{"compound": "gaseous W(CO)4(NMe3)", "system": "name: tetracarbonyl(trimethylamine)tungsten", "method": "binary-encounter-Bethe (BEB) theory on Hartree-Fock orbitals with an ωB97M-V threshold", "remark": "not checked against measurements", "maximum of the total ionization cross section σ_ion(E) for electron collisions [Å²]": 26.1, "electron impact energy at maximum σ_ion [eV]": 83}